Calculated properties

| Compound | Space group | Case | Method | Remark | Result |
|---|---|---|---|---|---|
| complex of Pt_Mo and a nearby H adatom in unsupported monolayer 2H-MoS2 | - | - | rev-vdW-DF2 | such values missed their lab check | transition level above valence band (+2/+1) -0.58 eV; transition level below conduction band (+2/+1) 2.30 eV; transition level relative to the vacuum level (+2/+1) -6.74 eV; transition level above valence band (+1/0) 0.39 eV; transition level below conduction band (+1/0) 1.34 eV; transition level relative to the vacuum level (+1/0) -5.77 eV |
| monoclinic hafnium dioxide | - | Ir_i, in its lowest form at each charge | DD-r²SCAN | not checked against measurements | transition level above valence band (+2/+1) 2.84 eV; pressure coefficient of the transition level's height above the valence band (+2/+1) 13 meV/GPa; pressure coefficient of the transition level's depth below the conduction band (+2/+1) -5 meV/GPa |
| 3C-SiC | F-43m | P on Si's site next to interstitial H, in its lowest form at each charge | DD-r²SCAN | the pair may not be bound; not checked against measurements | transition level above valence band (+2/0) 1.47 eV; pressure coefficient of the transition level's height above the valence band (+2/0) -1 meV/GPa; pressure coefficient of the transition level's depth below the conduction band (+2/0) -1 meV/GPa |
| interstitial Ti inside the layer in free-standing monolayer InSe | - | - | dielectric-dependent range-separated hybrid r²SCAN | such values missed their lab check | transition level above valence band (+2/+1) 0.79 eV; transition level below conduction band (+2/+1) 2.39 eV; transition level relative to the vacuum level (+2/+1) -6.16 eV |
| 2H-tungsten(IV) sulfide | - | Sn_W | HSE06 | - | transition level above valence band (-1/-2) 1.07 eV; transition level below conduction band (-1/-2) 0.52 eV |
| zinc-blende SiGe | - | interstitial vanadium atom, an ordered alloy, net spin 4 μB at charge +1 and 3 μB at charge 0, in a metastable form at charge 0 | DD-r²SCAN | a lower electronic state was found | transition level above valence band (+1/0) 1.05 eV; transition level below conduction band (+1/0) 0.04 eV |
| an adatom of F on free-standing monolayer h-BN | - | - | r²SCAN+rVV10+SOC | such values missed their lab check | transition level above valence band (0/-1) 1.09 eV; transition level relative to the vacuum level (0/-1) -4.95 eV |
| InGaZnO4 | P2/m | Li on Zn's site next to N on O's site, with its cations ordered, in its lowest form at each charge | DD-r²SCAN | its two charges lie on unlike sites or axes; not checked against measurements | transition level above valence band (+3/-1) 1.71 eV; pressure coefficient of the transition level's height above the valence band (+3/-1) -21 meV/GPa; pressure coefficient of the transition level's depth below the conduction band (+3/-1) 44 meV/GPa |
| beta-gallia | C2/m | Zr_Ga, on the 4i site with 6 O neighbours at a mean 2.00 Å | HSE06 + a hydrogenic model with r²SCAN's band mass | less sure for a partly filled d or f shell; the host's gap may be too narrow; this method missed its lab check | transition level above valence band (+1/0) 4.19 eV; transition level below conduction band (+1/0) 0.03 eV |
| diamond cubic Si | Fd-3m | interstitial Ge, net spin 0 μB at charge +2 and 1 μB at charge +1 | DD-r²SCAN | one charge is never the lowest (negative U) | transition level above valence band (+2/+1) 0.75 eV; transition level below conduction band (+2/+1) 0.40 eV |
| tetraboron carbide | Cm | As_i | G₀W₀@r²SCAN + r²SCAN relaxation energies | a lower state may be missing; the host's gap may be too narrow; the guest may have taken a host atom's site; not converged with the cell's size; not checked against measurements | transition level above valence band (+1/-1) 1.90 eV |
| hafnium zirconate | P-1 | As_i, an ordered alloy | DD-RSH-CAM | a lower state may be missing; this method missed its lab check | transition level above valence band (+3/+1) 3.84 eV; transition level below conduction band (+3/+1) 2.67 eV; transition level above valence band (+1/-1) 4.87 eV; transition level below conduction band (+1/-1) 1.65 eV; transition level above valence band (-1/-3) 5.14 eV; transition level below conduction band (-1/-3) 1.38 eV |
| Te on Se's site in free-standing monolayer GaSe | - | - | r²SCAN+rVV10 | such values missed their lab check | transition level above valence band (+1/0) -0.31 eV; transition level below conduction band (+1/0) 2.90 eV; transition level relative to the vacuum level (+1/0) -6.39 eV |
| lead zirconate titanate 50/50 | R3m | Ta_i | r²SCAN with HSE06 band edges | a lower state may be missing; the guest may have taken a host atom's site; spin-orbit coupling matters here, and is left out; less sure for a partly filled d or f shell; the host's gap is unsure | transition level above valence band (+4/+3) 2.99 eV; transition level below conduction band (+4/+3) 0.88 eV |
| β-Si3N4 | P63/m | vanadium (V, which isn't a vacancy) on Si's site, net spin 2 μB at charge -1 and 3 μB at charge -2 | HSE06 | - | transition level above valence band (-1/-2) 5.08 eV; transition level below conduction band (-1/-2) 0.68 eV |
| Pd adatom on a freestanding 2H-MoSe2 monolayer | - | - | dielectric-dependent range-separated hybrid r²SCAN | the defect holds the carrier little better than the perfect sheet does; such values missed their lab check | transition level above valence band (0/-1) 2.47 eV; transition level below conduction band (0/-1) -0.03 eV; transition level relative to the vacuum level (0/-1) -3.52 eV |
| sapphire (aluminium oxide) | - | Se_O, net spin 0 μB at charge +4 and 1 μB at charge +3 | DD-r²SCAN | it has rearranged away from the named sites; one charge is never the lowest (negative U); an unsure charge correction | transition level above valence band (+4/+3) 4.27 eV; transition level below conduction band (+4/+3) 5.87 eV |
| an adatom of O on free-standing monolayer 1T-ZrS2 | - | - | HSE06 | the same atoms are lower as another defect; such values missed their lab check | transition level above valence band (+1/0) 0.22 eV; transition level below conduction band (+1/0) 1.84 eV; transition level relative to the vacuum level (+1/0) -6.89 eV; transition level above valence band (0/-2) 2.08 eV; transition level below conduction band (0/-2) -0.02 eV; transition level relative to the vacuum level (0/-2) -5.03 eV |
| adjacent S vacancies on opposite sides of the layer in free-standing monolayer 1T-HfS2 | - | - | dielectric-dependent range-separated hybrid r²SCAN | a shallow level, mostly set by the cell's size; depends on the cell's size; such values missed their lab check | transition level above valence band (+2/+1) 2.01 eV; transition level below conduction band (+2/+1) 1.05 eV; transition level relative to the vacuum level (+2/+1) -5.49 eV; transition level above valence band (+1/0) 2.38 eV; transition level below conduction band (+1/0) 0.68 eV; transition level relative to the vacuum level (+1/0) -5.12 eV |
| O interstitial in amorphous In-Ga-Zn-O (In:Ga:Zn = 3:2:1) | - | at a site where it rests at charge 0 as a peroxide ion, with O bonded to In at 2.35 Å, In at 2.38 Å, In at 2.44 Å, and O bonded to In at 2.13 Å, In at 2.17 Å, In at 2.43 Å | r2SCAN | a learned potential made the glass; not checked against measurements, and a related check on crystals missed; one site in one model | transition level above valence band (0/-2) 0.52 eV |
| wurtzite gallium mononitride | P63mc | W_Ga, net spin 1 μB at charge +2 and 2 μB at charge +1 | r2SCAN | this method missed its lab check | transition level above valence band (+2/+1) 1.42 eV; transition level below conduction band (+2/+1) 0.95 eV |
| monoclinic ZrO2 | P21/c | Os on Zr's site, in its lowest form at each charge | DD-r²SCAN | not checked against measurements | transition level above valence band (+1/0) 3.14 eV; pressure coefficient of the transition level's height above the valence band (+1/0) 8 meV/GPa; pressure coefficient of the transition level's depth below the conduction band (+1/0) -6 meV/GPa |
| wurtzite aluminium nitride | - | Zr_Al, in its lowest form at each charge | DD-r²SCAN | not checked against measurements | transition level above valence band (0/-1) 5.81 eV; pressure coefficient of the transition level's height above the valence band (0/-1) 9 meV/GPa; pressure coefficient of the transition level's depth below the conduction band (0/-1) 34 meV/GPa |
| anatase (titanium(IV) oxide) | - | Co_Ti, in its lowest form at each charge | DD-r²SCAN | not checked against measurements | transition level above valence band (-1/-2) 2.59 eV; pressure coefficient of the transition level's height above the valence band (-1/-2) 21 meV/GPa; pressure coefficient of the transition level's depth below the conduction band (-1/-2) -23 meV/GPa |